First-principles data

CoNi3Cu8 (Pm-3m) (-3.6% biaxial strain in the (110) plane) was studied in EAM (force field), where its strain energy equals -5.331 meV per atom and its mean biaxial stress (tension positive) equals -1.142 GPa. Within PBEsol+D3, In<sub>4</sub>NPAs<sub>2</sub> (Pm, No. 6) (+2.4% uniaxial strain along [010], other dimensions held) is found to have a strain energy of 4.650 meV per atom and a tension-positive uniaxial stress of 2.541 GPa. sinoite (Si<sub>2</sub>N<sub>2</sub>O) (-2% biaxial strain in the (001) plane) was studied in LDA, where its strain energy equals 9.057 meV per atom and its mean biaxial stress (tension positive) equals -5.886 GPa. Ca3Mn2O7 (Cmc21) (+1.5% uniaxial strain along [001]) was studied in PET-OMat-S (machine-learned potential), where its strain energy equals 1.181 meV per atom and its tension-positive uniaxial stress equals 2.163 GPa. BiSeBr (Pnma, No. 62) (+0.8% uniaxial strain along [100]) was studied in LDA, where its strain energy equals 0.086 meV per atom and its tension-positive uniaxial stress equals 0.132 GPa. Within PBE, Sn3SiGe4 (P3m1) (-1% biaxial strain in the (11-20) plane) is found to have a strain energy of 0.751 meV per atom and a mean biaxial stress (tension positive) of -0.621 GPa. Within MACE-MPA-0 (machine-learned potential), NbAlPb<sub>2</sub>O<sub>6</sub> (P4/mmm, No. 123) (+1.2% biaxial strain in the (110) plane) is found to have a strain energy of 3.404 meV per atom and a mean biaxial stress (tension positive) of 3.492 GPa. Within MACE-MPA-0 (machine-learned potential), CSi<sub>2</sub>N<sub>4</sub> (P2<sub>1</sub>/m, No. 11) (-1% uniaxial strain along [010]) is found to have a strain energy of 1.151 meV per atom and a tension-positive uniaxial stress of -3.998 GPa.